{"formula": "K2NbBr4F2", "sg": "C2/m", "xc": "r²SCAN+rVV10", "mass per unit volume [g/cc]": 3.64, "E_hull (compound itself excluded from the hull) [meV per atom]": -1, "energy of cohesion [eV per atom]": 3.93}
{"formula": "Sm3AgC", "sg": "Pm-3m", "xc": "r2SCAN", "mass per unit volume [g/cc]": 7.51, "E_hull (compound itself excluded from the hull) [meV per atom]": 135, "total DOS at the Fermi energy [per eV per atom]": 1.12}
{"formula": "tetragonal BiOCl", "sg": "No. 129", "xc": "r²SCAN+D4", "mass per unit volume [g/cc]": 7.70, "lab value": "density = 7.72 g/cm³ (bismoclite)"}
{"formula": "MnCoRh2", "sg": "No. 225", "xc": "r2SCAN", "mass per unit volume [g/cc]": 9.91, "E_hull (compound itself excluded from the hull) [meV per atom]": 60, "energy of cohesion [eV per atom]": 4.87, "total DOS at the Fermi energy [per eV per atom]": 0.88}
{"formula": "CsAuI2Cl", "sg": "No. 12", "xc": "PBE", "mass per unit volume [g/cc]": 4.96, "E_hull (compound itself excluded from the hull) [meV per atom]": -5, "energy of cohesion [eV per atom]": 2.42}
{"formula": "K2CdGe5S12", "sg": "P1", "xc": "r²SCAN+rVV10", "mass per unit volume [g/cc]": 3.20, "energy of cohesion [eV per atom]": 3.69}
{"formula": "WOCl3", "sg": "P42nm", "xc": "r²SCAN+rVV10", "mass per unit volume [g/cc]": 4.70, "E_hull (compound itself excluded from the hull) [meV per atom]": -14, "energy of cohesion [eV per atom]": 4.52}
{"formula": "LiCa3Mg", "sg": "No. 166", "xc": "r²SCAN+rVV10", "mass per unit volume [g/cc]": 1.48, "E_hull (compound itself excluded from the hull) [meV per atom]": 35, "energy of cohesion [eV per atom]": 2.03, "total DOS at the Fermi energy [per eV per atom]": 0.75}
{"formula": "LiBaInAs2", "sg": "No. 119", "xc": "r²SCAN+rVV10", "mass per unit volume [g/cc]": 5.47, "E_hull (compound itself excluded from the hull) [meV per atom]": -55, "energy of cohesion [eV per atom]": 3.50}
{"formula": "AgGaBr4", "sg": "No. 20", "xc": "r2SCAN", "mass per unit volume [g/cc]": 4.15, "E_hull (compound itself excluded from the hull) [meV per atom]": -28, "energy of cohesion [eV per atom]": 2.65}
{"formula": "LuMoO4(OH)", "sg": "No. 2", "xc": "r2SCAN", "mass per unit volume [g/cc]": 6.17, "E_hull (compound itself excluded from the hull) [meV per atom]": 8, "energy of cohesion [eV per atom]": 5.87}
{"formula": "Re2Fe3Si", "sg": "P63/mmc", "xc": "r2SCAN", "mass per unit volume [g/cc]": 12.89, "energy of cohesion [eV per atom]": 5.72, "total DOS at the Fermi energy [per eV per atom]": 0.61}
{"formula": "Y2Zr5O13", "sg": "P1", "xc": "PBE", "mass per unit volume [g/cc]": 5.72, "E_hull (compound itself excluded from the hull) [meV per atom]": 7, "energy of cohesion [eV per atom]": 7.47}
{"formula": "NaSmAu4", "sg": "F-43m", "xc": "r2SCAN", "mass per unit volume [g/cc]": 12.99, "total DOS at the Fermi energy [per eV per atom]": 0.46}
{"formula": "SrPdTl2", "sg": "No. 63", "xc": "r²SCAN+rVV10", "mass per unit volume [g/cc]": 9.93, "E_hull (compound itself excluded from the hull) [meV per atom]": -29, "energy of cohesion [eV per atom]": 3.27, "total DOS at the Fermi energy [per eV per atom]": 0.50}
{"formula": "BaSr2Ti2O7", "sg": "No. 139", "xc": "r2SCAN", "mass per unit volume [g/cc]": 5.41, "E_hull (compound itself excluded from the hull) [meV per atom]": 3, "energy of cohesion [eV per atom]": 6.28}
{"formula": "Li2AgBi", "sg": "No. 63", "xc": "r2SCAN", "mass per unit volume [g/cc]": 6.30, "E_hull (compound itself excluded from the hull) [meV per atom]": 48, "energy of cohesion [eV per atom]": 2.45}
{"formula": "CsVO2", "sg": "No. 122", "xc": "r²SCAN+rVV10", "mass per unit volume [g/cc]": 4.93, "E_hull (compound itself excluded from the hull) [meV per atom]": 121, "energy of cohesion [eV per atom]": 5.10, "total DOS at the Fermi energy [per eV per atom]": 0.06}
{"formula": "Cu2MnSiSe4", "sg": "No. 7", "xc": "r²SCAN+rVV10", "mass per unit volume [g/cc]": 5.10, "E_hull (compound itself excluded from the hull) [meV per atom]": 11, "energy of cohesion [eV per atom]": 3.91}
{"formula": "Ba2CoSbO6", "sg": "No. 187", "xc": "r²SCAN+U", "mass per unit volume [g/cc]": 6.67, "E_hull (compound itself excluded from the hull) [meV per atom]": 42}
{"formula": "Be10B3C2", "sg": "No. 139", "xc": "r2SCAN", "mass per unit volume [g/cc]": 2.18, "energy of cohesion [eV per atom]": 4.83, "total DOS at the Fermi energy [per eV per atom]": 0.16}
{"formula": "MgAl2H8", "sg": "P1", "case": "no spin", "xc": "vdW-DF-cx", "mass per unit volume [g/cc]": 1.29, "lab value": "MgAl2H8 (P-3m1): density = 1.1 g/cm³"}
{"formula": "MnBrCl2", "sg": "No. 12", "xc": "r²SCAN+U+rVV10", "mass per unit volume [g/cc]": 3.42, "E_hull (compound itself excluded from the hull) [meV per atom]": 99}
{"formula": "CaCeF6", "sg": "No. 225", "xc": "r2SCAN", "mass per unit volume [g/cc]": 2.83, "E_hull (compound itself excluded from the hull) [meV per atom]": 49, "energy of cohesion [eV per atom]": 5.45, "lab value": "CaCeF6 (hexagonal): density = 5.01 g/cm³ (X-ray density)"}